Simulation summary

With RPBE, we obtain for grain boundary diffusion of Cl along the Σ3(111)[11̄0] symmetric tilt boundary of fcc Cu (remark: the same calculation in r2SCAN missed its lab check) a relative energy of substitutional Cl, referenced to the most stable Cl state there of 0.00 eV and an energy of the Cl–vacancy complex on Cu sites above the most stable Cl configuration there of 0.21 eV.
Calculations on Cl diffusion along the Σ9 (114)[1-10] symmetric tilt grain boundary in bcc Mo with DFT-PBEsol (remark: the same calculation in r2SCAN missed its lab check) yield a relative energy of substitutional Cl, referenced to the most stable Cl state there of 0.66 eV, an energy of the Cl–vacancy complex on Mo sites above the most stable Cl configuration there of 1.55 eV and a relative energy of the Cl interstitial or interstitialcy, referenced to the most stable Cl state there of 0.00 eV.
Calculations on Cl transport along the (101̄1)/[12̄10] symmetric tilt grain boundary in hexagonal close-packed Ru with RPBE (remark: the same calculation in r2SCAN missed its lab check) yield a relative energy of substitutional Cl, referenced to the most stable Cl state there of 0.00 eV, an energy of the Cl–vacancy complex on Ru sites above the most stable Cl configuration there of 0.63 eV and a relative energy of the Cl interstitial or interstitialcy, referenced to the most stable Cl state there of 1.61 eV.